Calculated properties

Ti₃N(101̄1) in P6₃22 / r²SCAN / work function 3.18 eV
GaSbPo₂(011̄2) in R3̄m / r2SCAN+D4 / work function 4.20 eV
NaFe₄N₄(0001) in P3̄m1 / r²SCAN / work function 2.12 eV
MgMn₂Ga(100) in I4/mmm / r²SCAN / work function 4.11 eV
YNi₂Pd₄(100) in Cmmm / PBEsol / work function 4.45 eV
L10 MnGa in P4/mmm, (101) surface / r²SCAN / work function 4.54 eV
Zr₂Nb₄Mn₇(101̄1) in R3̄m, NSP calculation / PBEsol / work function 3.79 eV
FeTe₂ (iron ditelluride) in Pa3̄, (100) surface plane / r2SCAN+rVV10 / work function 4.66 eV
ScFe(001) in I4/mcm / PBEsol / work function 3.47 eV
Mo₃Fe(321) in Pm3̄n / PBEsol / work function 4.26 eV
BaCaB₄C₄(001) in P4/mbm / r²SCAN / work function 1.95 eV
half-Heusler MgNiSb in F-43m, (100) surface, no spin / r²SCAN / work function 4.05 eV
MnRu₃(001) in Pmmn / r²SCAN / work function 4.60 eV
Nb₄Mn₆NiBe(0001) in P3̄m1, NSP calculation / PBEsol / work function 3.75 eV
Ti₂VMn(221) in Fm3̄m / r²SCAN / work function 3.50 eV
ScNi(211) in Pm3̄m, NSP calculation / r²SCAN / work function 3.30 eV
Pt₂In₃Al₂(121) in Immm / r²SCAN / work function 4.17 eV
MnBe in Pm-3m, (210) surface / r²SCAN / work function 4.21 eV
Co₃Si(221) in Cmcm / PBEsol / work function 5.10 eV
AcNi₂Ge(101̄4) in R3̄m, NSP calculation / r²SCAN / work function 3.09 eV
KBa₂RuNb₂O₉(101̄0) in P6₃/mmc / r²SCAN / work function 3.55 eV
Mn₂CoSi(112) in P4/nmm / r²SCAN / work function 4.50 eV
orthorhombic dimanganese boride(010) in Fddd / r²SCAN / work function 3.86 eV
tetragonal diiron boride(112) in I4/mcm / r²SCAN / work function 4.02 eV; vs experiment: Fe2B (I4/mcm): work function 3.3 eV
Li₂CdSnGe(013) in Imma / r²SCAN / work function 3.61 eV
LuFe₃(011̄2) in R3̄m / r²SCAN / work function 3.57 eV
Sc₄As₃(001) in Pnma / r2SCAN+rVV10 / work function 3.46 eV
Cr₅Si₃(210) in F222 / r²SCAN / work function 4.46 eV
Co₂Be(211) in I4/mcm / PBEsol / work function 4.86 eV
Fe₉Si(101̄0) in R3̄m / r²SCAN / work function 4.04 eV
AcCoNi2 in R-3m, (0001) surface / PBEsol / work function 2.18 eV
TiFeAl(010) in Cmcm / PBEsol / work function 4.31 eV